PBE+D3 run on trigonal ordered InTe₀.₂₅Se₀.₅S₀.₂₅ (P3m1), P3m1 configuration, 12% heteroatomic pairs (remark: doubtful: it includes the strain energy of another functional's geometry) finished: E_rel (reference: P3m1 ordering, 0% unlike pairs) = -0.110 meV/atom
MACE-MPA-0 (machine-learned potential) run on orthorhombic TiSnSe₄ (Pmn2₁) (remark: doubtful: it includes the strain energy of another functional's geometry) finished: E_rel (reference: P3m1 ordering, 0% unlike pairs) = 4.271 meV/atom